Computed values

compound, symmetry, case, functional, remark, lowest charge state that is stable [e]
β-N4Si3, No. 176, Zr substitutional on Si (Zr_{Si}), HSE06, a further charge may be stable; the carriers may be the host's own; a charge may not be stable, -4
diamond-cubic Ge, Fd-3m, Co on Ge's site, DD-RSH-CAM, a charge may not be stable; a further charge may be stable; this method missed its lab check, -2